Simulation summary

compound & symmetry & system & experiment & functional & remark & result \\
\hline
Bi2Sb4S4Te5 & - & germanium-for-bismuth substitution (Ge_{Bi}) (next to 2 S and 4 Te) in a sheet, 1 of 4 replaced & - & PBEsol & - & lattice constant a 4.130 Å; lattice constant b 10.79 Å; height between the outermost atoms 7.297 Å; mean distance from the doped site to its 6 nearest neighbours 2.984 Å; change in area per atom -0.692 % \\
LaGe3 & R-3m & silicon-for-germanium substitution (Si_{Ge}) (12-fold site), doped with 11.1% silicon & - & r²SCAN & doubtful: the k-mesh, or the interpolation on it, may be too coarse & lattice constant a 6.427 Å; lattice constant c 21.86 Å \\
Hf2TaS4Se2 & P-3m1 & arsenic-for-sulfur substitution (As_{S}) (site 2 of 2), 1 of 16 replaced & - & r2SCAN+D3(BJ) & - & lattice constant a 3.582 Å; lattice constant c 17.90 Å; mean distance from the doped site to its 3 nearest neighbours 2.652 Å; change in volume per atom -0.578 % \\
Sr3NBi & Pm-3m & germanium-for-nitrogen substitution (Ge_{N}), 1 of 7 replaced & - & r²SCAN & - & lattice constant a 5.316 Å; mean distance from the doped site to its 6 nearest neighbours 2.894 Å; change in volume per atom 5.416 % \\
orthorhombic Sb2Se3 & Pnma & P substituting for Se (3-fold site), 1 in 24 & - & r2SCAN+D3(BJ) & - & lattice constant a 12.11 Å; lattice constant b 3.965 Å; lattice constant c 11.40 Å; mean distance from the doped site to its 3 nearest neighbours 2.594 Å; change in volume per atom -0.829 % \\
NiB & Cmcm & - & a = 2.93 Å (oC8, on the paper's own axes), density = 7.13 g/cm³ (CrB type) & r²SCAN & - & lattice constant a 2.919 Å; lattice constant b 7.309 Å; lattice constant c 2.962 Å; density 7.306 g/cm³; mean distance to the nearest neighbour 1.934 Å; mean distance from Ni to its 7 nearest neighbours 2.143 Å \\
Ni3ZnSi2 & P6/mmm & - & - & r²SCAN & - & lattice constant a 4.919 Å; lattice constant c 3.682 Å \\
Mg3Y2Cu & R-3m & scandium-for-yttrium substitution (Sc_{Y}), 1 of 8 replaced & - & r²SCAN & - & lattice constant a 5.829 Å; lattice constant c 14.03 Å; mean distance from the doped site to its 16 nearest neighbours 3.411 Å; change in volume per atom -1.388 % \\